Crystal, Space group, System, Theory, Remark, Electron affinity [eV]
monoclinic Bi4Sb2Se4Te5, Cm, "2D form, 2 layers", r2SCAN+D3(BJ), doubtful, 4.56
YSc2N3, Pmmn, "(100) surface, 6.5 Å film", BEEF-vdW, -, 2.55
rhombohedral F6MgPb, R-3, "(11-20) surface plane, 8.0 Å film", r2SCAN+SOC, -, 6.37
Ga6SSeTe4, -, "neutral vacant Te site (site 4 of 4) in a sheet, 60-atom cell", HISS, doubtful, 4.22
hexagonal BeSTe2Zn2, P6_3mc, "(10-10) surface plane, 3.5 Å film", DFT-PBEsol, -, 3.20
monoclinic Ba2CuO8P2, C2/m, "(001) surface plane, 19.8 Å film", HISS, not the ground state, 2.69
monoclinic AsGa3InN3, Cm, "(010) surface plane, 7.0 Å film", DFT-r2SCAN, -, 4.37
monoclinic F3In2, C2/m, "(010) surface plane, 6.5 Å film", DFT-PBEsol, -, 4.06
Ag2CdSiSSe3, Cm, "(010) surface, 4.1 Å film", DFT-r2SCAN, -, 3.43
monoclinic Ca3HfN6Zr2, C2/m, "(100) surface plane, 14.1 Å film", DFT-HSE06, -, 2.26
orthorhombic ordered CdS0.4Se0.6, Imm2, "(100) surface plane, 8.5 Å film", DFT-HSE06, -, 4.01
monoclinic ordered GeS0.5Te0.5, P2_1/m, "(110) surface plane, 6.6 Å film", DFT-r2SCAN, -, 3.90
orthorhombic ordered In0.5Ga0.5As, Pmc2_1, "(010) surface plane, 7.2 Å film", DFT-HSE06, -, 3.63
LiCrBr4, P2/m, "sheet, 2 layers", r2SCAN+rVV10, -, 5.36
Ba2CdZnO2S2, P3m1, "(11-20) surface, 10.2 Å film", DFT-PBEsol, -, 2.24
rhombohedral Mg2S2Te3Zn3, R3m, "(11-20) surface plane, 8.4 Å film", MS-B86bl, -, 3.12
wolframite-type magnesium wolframate, P2/c, "(001) surface plane, 4.9 Å film", PBE0@PBE, -, 2.32
tetragonal Ag2BeI4, I-42m, "(101) surface plane, 5.6 Å film", DFT-PBEsol, -, 2.98
tetragonal germanium ditelluride, I-42d, "(110) surface plane, 8.2 Å film", DFT (LDA), -, 4.31
tetragonal Al2Ga2InP5, I-4m2, "(100) surface plane, 3.9 Å film", DFT (LDA), -, 3.99
ordered Zr0.25Ti0.75Se2, -, "neutral Zr antisite on the Ti site in a sheet, 36-atom cell", DFT-HSE06, -, 5.22
trigonal Cd2Pb4Se5Te, P-3m1, "(10-10) surface plane, 11.0 Å film", TASK, -, 3.82
CaSn2O3, Pnma, "sheet, 2 layers", rVV10, -, 3.23
ScSeS, C2/m, "(001) surface, 15.1 Å film", DFT-r2SCAN, -, 4.32